[DFT (r2SCAN)] monoclinic ZnGaInO4 (P2/m), Pt replacing Ga (PtGa), Ga and Zn ordered in rows, charge -1, atom: Zn with 5 O at 1.89 to 2.45 Å, 3.7 Å from the defect: Bader charge of Zn (ground state) = 1.32 e, change in the Bader charge of Zn (from the perfect crystal) = -0.01 e
[DFT (r2SCAN)] ZnO, complex of S replacing O and a Zn monovacancy (SO–VZn), in the q = -2 charge state: Bader charge of Zn (mean over 2 atoms 3.9 Å from the defect's centre) = 1.27 e, Bader charge of O (one atom 5.0 Å from the defect's centre) = -1.28 e
[DFT (r2SCAN)] single interstitial Zn atom in a-LaAlO3, in charge state +2, mean value across supercells (remark: a learned potential made the glass): Bader charge of Zn (at the transition state of migration) = 1.23 e, net spin moment (at the transition state of migration) = 0 μB, distance from Zn to its nearest atom (at the transition state of migration) = 1.85 Å, strain energy of the glass (at the transition state of migration) = 4.20 eV
[DFT (r2SCAN)] single interstitial Zn atom in a-SiO2, net charge +1, mean of per-cell minimum-energy sites (remark: a learned potential made the glass): Bader charge of Zn = 0.82 e, net spin moment = 1 μB
[DFT (r2SCAN)] cubic GaSb (F-43m), Zn substituting for Ga at the (111) coherent twin boundary, rotation twin, q = -1: Bader charge of Zn (on the site nearest the fault plane) = 0.34 e, distance from Zn to its nearest atom (on the site nearest the fault plane) = 2.619 Å, Bader charge of Zn (far from the fault) = 0.33 e, distance from Zn to its nearest atom (far from the fault) = 2.616 Å
[DFT (r2SCAN)] cubic ScAl3 (Pm-3m), Zn diffusion via vacancies, occupying the Al lattice site, associated with a missing Al atom: Bader charge of Zn (in the lowest state) = -0.78 e, magnetic moment of Zn (in the lowest state) = 0.0 μB, relaxation volume (in the lowest state) = -1.9 Å³, shortest Zn-Al distance (in the lowest state) = 2.85 Å, shortest Zn-Sc distance (in the lowest state) = 2.90 Å
[r2SCAN on r2SCAN+rVV10 geometries] bare Ir(111) slab, Zn atom (bonded to 3 Ir of the surface) of the adsorbed product of the step ZnEt* → Zn* + Et* (earlier: ZnEt2 dissociates at its bond to Et), coverage 0.98 × 10¹⁴ cm⁻² (remark: the product may have lower forms): Bader charge of Zn (ground state) = 0.43 e, Bader charge of Zn (with the core hole, counting its charge) = 0.59 e, adsorbate's gain of Bader electrons with the core hole (which overstates the charge transfer) = 0.82
[DFT (r2SCAN)] one Zn interstitial in organosilicate glass (SiCOH) with one CH3 per Si, net charge +1, mean of per-cell minimum-energy sites (remark: the glass is a bond-switching model): Bader charge of Zn = 0.77 e, net spin moment = 1 μB
[DFT (r2SCAN)] an extra Zn atom in hydrogenated amorphous silicon nitride (SiN:H) with 20% H, charge +1, mean over cells' lowest sites (remark: the glass is a bond-switching model; the guest binds to a flaw of the glass in some cells): Bader charge of Zn = 0.79 e, net spin moment = 1 μB
[DFT (r2SCAN)] substitutional Zn on the Ta site in amorphous TaN, mean across local environments, one per site (remark: a learned potential made the glass): Bader charge of Zn = 0.77 e, Bader volume of Zn = 10.9 Å³, magnetic moment of Zn = 0.0 μB, distance from Zn to its nearest atom = 2.00 Å
[r2SCAN on r2SCAN+rVV10 geometries] bare Cu(111) slab, Zn atom (in C2H5Zn; bonded to C, and to 3 Cu of the surface) of reacted ZnEt2 (split into C2H5Zn (on Cu) and C2H5 (on Cu)), coverage 0.67 × 10¹⁴ cm⁻² (remark: other products may be lower): Bader charge of Zn (ground state) = 0.50 e, Bader charge of Zn (with the core hole, counting its charge) = 0.76 e, adsorbate's gain of Bader electrons with the core hole (which overstates the charge transfer) = 0.79
[DFT (r2SCAN)] substitutional Zn on the Ti site in amorphous Ti42C17N41, mean across local environments, one per site (remark: a learned potential made the glass): Bader charge of Zn = 1.02 e, Bader volume of Zn = 10.2 Å³, magnetic moment of Zn = 0.0 μB, distance from Zn to its nearest atom = 1.98 Å